| formula | symmetry | theory | longitudinal speed of sound in a polycrystal [km/s] | transverse speed of sound in a polycrystal [km/s] | elastic Debye temperature [K] |
|---|---|---|---|---|---|
| W2NbMoC2 | Pm, #6 | PBEsol | 6.393 | 3.621 | 514.7 |